DFT results

amorphous InGaZnO4 of low density (4.75 g/cm³), Ga atom (bonded to 4 O; 3.33 Å from the defect) at an O vacancy (charge +2; the missing O was bonded to 1 In, 1 Ga and 1 Zn; nearest metals Zn at 2.0 Å, In at 2.3 Å, Ga at 2.9 Å, Zn at 3.2 Å and Ga at 3.3 Å); r2SCAN (remark: not checked against measurements; a learned potential made the glass; without the cell's charged background, about 0.2 eV higher per unit of positive charge; with the core hole its sign may differ); initial-state Ga 1s binding-energy shift (relative to its element's mean in the defect-free film) 0.41 eV; initial-state Ga 1s binding-energy shift (relative to the same atom without the defect) 0.48 eV